Computed values

amorphous In-Ga mixed oxide with a molar In-to-Ga ratio of 2:1, In atom (bonded to 5 O; 3.58 Å from the defect) at an O vacancy holding two H (charge +2; as one H on metal and a hydroxyl; the missing O was bonded to 4 In; nearest metals In at 2.1 Å, In at 2.2 Å, In at 2.5 Å, In at 2.6 Å and Ga at 3.6 Å) by r²SCAN (remark: not checked against measurements; a learned potential made the glass; without the cell's charged background, about 0.2 eV higher per unit of positive charge; with the core hole its sign may differ) -> ΔEB(In 1s, initial state) with respect to the pristine-film In average 0.12 eV, defect-induced initial-state shift in the In 1s binding energy of the same atom 0.09 eV
Ge_In-substituted γ-InSe (R3m) at an Ge fraction of 3.12% on the In site, 5.3×10²⁰ cm⁻³, bulk layered, fixed cell of the undoped crystal (r2SCAN+rVV10), periodic neutral dopants, upper-half site (along z) with 3 Se and 1 In nearest neighbors, 3m site, SOC excluded by TASK on r2SCAN+rVV10 geometries (remark: not checked against measurements; another form is close in energy, and other methods may prefer it) -> host-core-aligned shift of the valence band maximum (VBM) with doping -0.015 eV, unfolded spectral weight of the valence band maximum 99 %, atom-projected weight of Ge at the valence band edge EV 0.5 %, minority-spin VBM minus majority-spin VBM 0.015 eV
ordinary Ge–Ge bond in the vicinity of the interface of nitrided GeO₂ with (001) germanium, mixed Ge/O coordination (3 Ge, 1 O), 0.1 Å inside a-GeO₂ from interface 2 by HISS (remark: one site in one model; shallow levels aren't counted) -> stable charge q for EV ≤ EF ≤ EC of Ge 0.00 e
clean Cu(110), surface Cu atom (bonded to 7 Cu, and to Cl and Mo of the adsorbate; 0.1 Å above the adsorbate-free surface's top heavy atom; one of 4 alike) beside the adsorbed product of the step MoCl5 → MoCl4* + Cl*, surface concentration Γ = 0.93 nm⁻² by r2SCAN ΔSCF on r2SCAN+rVV10 geometries (remark: its lab check passed, but had no case like this; the product may have lower forms) -> Cu 2p3/2 binding energy (referenced to the Fermi level, calibrated to one measured line) 932.56 eV, ΔEB(Cu 2p3/2) relative to the substrate line -0.24 eV, Cu 2p3/2 XPS shift due to initial-state effects, measured from the substrate's own peak -0.32 eV, final-state component of the Cu 2p3/2 CLS (referenced to the substrate line) 0.08 eV
wurtzite GaN with Sb on 16.7% of the cation sites, stress-free, one quasi-random Ga40Sb8N48 cell, lowest unconstrained path found for polarization reversal in 48 formula units by PBEsol (remark: not checked against measurements; may not be the barrier out of the starting state; the saddle is unconfirmed) -> energy barrier to polarisation reversal, ΔEb 60.3 meV per formula unit
w-AlN, boron–calcium defect pair (B_Al–Ca_Al), charge 0, spin 1/2, about Cs symmetry, nucleus: Al with 4 N at 1.88 to 1.90 Å, 4.59 Å from the atom with the most spin, mean of 2 alike by DD-PBE0 on HSE06 geometries -> e²qQ/h of ²⁷Al 1.02 MHz, site spin magnetisation (Voronoi-cell integration) 0.004 electrons
freestanding (-201)-oriented film of θ-phase Al₂O₃ (C2/m, 6 cation layers thick), indexed using lattice parameters 11.8, 2.9 and 5.6 Å, 2×1 simulation cell, 4 H₂O per 41 Å² added to each of the two surfaces by PBEsol on r2SCAN+rVV10 geometries (remark: the same calculation in r2SCAN+rVV10 missed its lab check) -> surface formation energy (mean of both faces, relative to the crystal and free H2O at 0 K) -0.91 J m⁻², mean H₂O uptake energy per molecule, relative to the adsorbate-free film (negative if downhill) -1.408 eV
Rh in Fm-3m, Ti-C pair (Ti on Rh's site and interstitial C), 108-site supercell by r²SCAN (remark: not checked against measurements) -> Eb of the most stable configuration found (Eb > 0 for attraction) 0.086 eV